| Compound | Space group | System | Theory | Remark | Result |
|---|---|---|---|---|---|
| (11-20) ordered In0.5Ga0.5P0.5As0.5 surface | R3m | 8.1 Å thin film | DFT-HSE06 | - | ionization potential 5.48 eV |
| ScIn3N4 | P-43m | C substituting for N, 1 in 16 | DFT (LDA) | - | calculated energy separation between the highest filled and lowest empty states 0.316 eV |
| (010) Ga3Sb2P surface | Imm2 | 12.5 Å thin film | DFT-PBE | - | electron affinity χ 4.04 eV |
| (001) rock-salt nickel oxide surface | - | 10.2 Å thin film | DFT-PBE | not the ground state; doubtful: it includes the strain energy of another functional's geometry | γ_surf 0.22 J/m² |
| (010) ordered NbAs0.5P0.5 surface | Imm2 | 6.8 Å thin film | DFT-PBEsol | - | γ_surf 2.69 J/m² |
| (110) PdNiZn2 surface | Pmmm | 6.5 Å thin film | DFT-PBE | - | calculated E_g 0.00 eV |
| FeCoB | Ima2 | (010) surface, 10.0 Å film | DFT-PBEsol | - | γ_surf 3.57 J/m² |
| NbSTe | R3m | sheet, 1 layer | optB86b-vdW | doubtful | electron work function 5.07 eV |
| LiCuIn2F8 | C2/m | - | PET-MAD-S 1.6 (machine-learned potential) | doubtful | largest normal-mode wavenumber at the simulation cell's Brillouin-zone center 498.7 1/cm; CuInF4–LiInF4 mixing energy (C2/m endmembers as reference) -3.855 meV/atom |
| zinc-blende boron phosphide | - | germanium dopant on a phosphorus site, 1-in-27 replacement | DFT-PBE | doubtful: the moment doesn't fit the electron count, so bands are partly filled on this k-mesh | total spin magnetic moment of the cell 0.608 μB; maximum local spin moment 0.025 μB |
| Be12Ti | C2/m | neutral Be vacancy (10-fold site), 26-atom cell, Ti-rich | DFT-PBE | doubtful: it includes the strain energy of another functional's geometry | ΔE_f 1.57 eV |
| potassium aluminum molybdate (KAlMo2O8) | P-3m1 | (10-10) face, 4.9 Å thin film | DFT-PBEsol | doubtful: it includes the strain energy of another functional's geometry | γ_surf 2.07 J/m² |
| VCoSi | F-43m | Fe substituting for Co, 1 in 16 | DFT-r2SCAN | - | energy of substitution 1.23 eV |
| Sr2ZrTiO6 | I4/m | (100) surface, 5.7 Å film | DFT-PBE | - | ⟨d_NN⟩ 2.024 angstrom; height difference between the highest and lowest nuclei in the film 4.819 angstrom; minimum interatomic distance 1.776 angstrom |
| La2MnSb4 | P-4m2 | neutral antimony vacancy (site 2 of 3), 28-atom supercell | DFT-r2SCAN | - | average outward movement of the atoms coordinating the defect site -0.016 angstrom; displacement d_max of the most displaced host atom 0.059 angstrom |
| In2AlAs3 | I-4m2 | tellurium dopant on an arsenic site (next to 2 Al and 2 In), with 16.7% tellurium | DFT-r2SCAN | - | calculated maximum gap around the Fermi energy 0.432 eV; calculated energy separation between the highest filled and lowest empty states 0.000 eV |